At the AM05 level, TiMnGa2 (Cmmm) (remark: doubtful: it includes the strain energy of another functional's geometry) shows a formation energy of -0.31 eV/atom. At the rVV10 level, Ge2Ga2Te5 (P-3m1) shows a volume of 28.6 Å³/atom.